DFT results

thermal atomic layer deposition of Mo on Mo(110) from MoOF4 and (CH3)3CNH2, with MoOF4 dosed first, doses: 10 Pa for 2 s then 100 Pa for 10 s, with 5 s purges / a mean-field microkinetic model on r2SCAN+rVV10//rev-vdW-DF2 (worse than guessing on published processes) (remark: this model missed its lab check; saturation is unsure, as dense layers rebuild the surface; no growth of Mo, with solid MoF3 favoured; that may be false, as this functional puts deposition too far uphill) / net Mo deposition per ALD cycle at 200 °C 0.00 atoms/nm² / net Mo deposition per ALD cycle at 300 °C 0.00 atoms/nm² / net Mo deposition per ALD cycle at 400 °C 0.00 atoms/nm²